DFT results

Formula  System  Functional  Remark  Result
•N≡Al2Ga dangling bond with an added F, near the interface of SiO₂ on polar-face Al₀.₂₅Ga₀.₇₅N  1.0 Å into the Al0.25Ga0.75N from interface 2, the N face, (000-1), of Al0.25Ga0.75N against SiO2  hybrid DFT (HSE06)  one site in one model; the site was built around H, so may be tight; a lower structure may be missing; the passivant doesn't stay bonded at the defect; the defect moves or rebonds away from this site; not checked against measurements  ΔEb (positive if bound) with respect to F_i 4.8 Å deep in the Al₀.₂₅Ga₀.₇₅N, EF = E_CBM(Al₀.₂₅Ga₀.₇₅N) 0.52 eV
gas-phase dissociation AlMe2(iPr-amd)⁺ → AlMe(iPr-amd)⁺ + CH3  iPr-amd: N,N'-diisopropylacetamidinato  ωB97M-V//ωB97X-D3(BJ)  not checked against measurements  reaction energy for dissociation at 0 K 0.92 eV
bcc Mo Σ5 (001) twist grain boundary containing Ni  one solute atom per 0.99 nm²  DFT (r2SCAN)  only its sign was checked against measurements  Rice-Wang change in work of separation per solute atom, solute at its most stable site on either fracture surface (negative if embrittling) -0.34 eV; segregation-induced change in ideal work of fracture per unit area, solute at its most stable site on either fracture surface -0.05 J/m2
amorphous In-Zn-O with In:Zn = 1:5  In atom (with a share of the trapped electrons; neighbours O at 2.13, 2.22, 2.29 and 2.34 Å; nearest metal Zn at 2.55 Å; 1.93 Å from the defect) at an O vacancy with one H 4.0 Å away (charge -1; as H on metal; the missing O was bonded to 4 Zn; the metals nearest to the vacant site are In at 1.9 Å, Zn at 2.0 Å, Zn at 2.0 Å, Zn at 2.0 Å and In at 3.2 Å)  LAK on r2SCAN geometries  such values missed their lab check, which had only other elements; a learned potential made the glass; it may ionize in a larger cell; metals trap two of the electrons, and in HSE06 such forms are almost never as stable as charge +1  ¹¹⁵In quadrupole coupling C_Q (eQV_zz/h) -391 MHz; EFG tensor asymmetry 0.45
interstitial H near the interface of HfSiO4 on Si(001)  0.6 Å into the Si from interface 1, the upper (001) face of Si against HfSiO4, bonded to 1 O at charge +1, bonded to 2 Hf at charge -1  hybrid DFT (HSE06)  one site in one model; its depth differs with its charge  net spin magnetic moment in charge state -1 0.00 μB; shortest bond length of the H atom, to Hf, charge state -1 1.938 Å; atomic charge of H in the intrinsic atomic orbital basis, charge state -1 -0.29 e
one Re atom on free-standing monolayer GaS with one S vacancy in the upper face  -  HSE06+rVV10 on r2SCAN+rVV10 geometries  the same calculation in r2SCAN+rVV10 missed its lab check  binding strength at the deepest site, measured from the isolated atom (positive if bound) 6.40 eV; lowest-energy-site energy with respect to an adatom on the pristine monolayer -6.32 eV
hexagonal lanthana  titanium substitutional on lanthanum, net spin 0 μB at charge -1 and 1 μB at charge -2  hybrid DFT (HSE06)  the spin is unsure  E(-/2-) - E_VBM 4.83 eV; E_CBM - E(-/2-) 0.41 eV
gas-phase oxidative addition Ru(PhEt) + PH3 → RuH(PhEt)(PH2)  PhEt: ethylbenzene  r2SCAN-D4//ωB97X-D3(BJ) (ωB97X-V for some structures)  the same calculation in ωB97M-V missed its lab check on activation energies  activation enthalpy at 298 K relative to the separated reactants on the singlet surface -140.5 kJ/mol